Simulation summary

[r²SCAN] Mg₄HfN₄ (P1̄, triclinic): high-frequency dielectric constant ε∞ (r2SCAN) = 5.28
[r²SCAN] RbTe2O6 (C2/m): high-frequency dielectric constant ε∞ (r2SCAN) = 4.35
[r²SCAN] Ge₄Si₅O₁₈ (C2, monoclinic): high-frequency dielectric constant ε∞ (r2SCAN) = 2.60
[r²SCAN] MgBe₃Te₄ (I4̄2m, tetragonal): high-frequency dielectric constant ε∞ (r2SCAN) = 6.40
[r²SCAN] MgZnF₄ (Cmmm, orthorhombic): high-frequency dielectric constant ε∞ (r2SCAN) = 2.16
[r²SCAN] SnGe₂N₄ (R3̄m, rhombohedral): high-frequency dielectric constant ε∞ (r2SCAN) = 5.59
[r²SCAN] PtGeS (Pca21): high-frequency dielectric constant ε∞ (r2SCAN) = 15.80
[r²SCAN] CdIn₂GeN₄ (Pc, monoclinic): high-frequency dielectric constant ε∞ (r2SCAN) = 7.54
[r²SCAN] Cs2YReN4 (Pmn21): high-frequency dielectric constant ε∞ (r2SCAN) = 4.80
[r²SCAN] CaSiTeO₆ (P312, trigonal): high-frequency dielectric constant ε∞ (r2SCAN) = 3.22
[r²SCAN] CaBi2O6 (P-31m): high-frequency dielectric constant ε∞ (r2SCAN) = 4.28
[r²SCAN] Ag₂CdGeTe₄ (I4̄2m, tetragonal): high-frequency dielectric constant ε∞ (r2SCAN) = 12.05
[r²SCAN] AgTaO₃ (R3̄, rhombohedral): high-frequency dielectric constant ε∞ (r2SCAN) = 4.63
[r²SCAN] VO₂F (Cc, monoclinic): high-frequency dielectric constant ε∞ (r2SCAN) = 4.14
[r²SCAN] BaPbSi (Pmn21): high-frequency dielectric constant ε∞ (r2SCAN) = 20.02
[r²SCAN] Cd₃Ga₂As₂Se₂S (Cm, monoclinic): high-frequency dielectric constant ε∞ (r2SCAN) = 8.24
[r²SCAN] InSi₂P (Pmm2, orthorhombic): high-frequency dielectric constant ε∞ (r2SCAN) = 11.08
[r²SCAN] Li₂MgSe₂ (R3m, rhombohedral): high-frequency dielectric constant ε∞ (r2SCAN) = 4.43
[r²SCAN] BeGaAsTe (P3m1, trigonal): high-frequency dielectric constant ε∞ (r2SCAN) = 8.94
[r²SCAN] pseudobrookite Sc₂TiO₅: high-frequency dielectric constant ε∞ (r2SCAN) = 4.44
[r²SCAN] Sr6Sn2NF (Fm-3m): high-frequency dielectric constant ε∞ (r2SCAN) = 17.65
[r²SCAN] Li4ZnAlAs3 (Cm): high-frequency dielectric constant ε∞ (r2SCAN) = 8.16
[r²SCAN] Cs₂TiMo₃O₁₂ (P321, trigonal): high-frequency dielectric constant ε∞ (r2SCAN) = 2.87
[r²SCAN] ZnIn₂SnN₄ (Pmn2₁, orthorhombic): high-frequency dielectric constant ε∞ (r2SCAN) = 8.63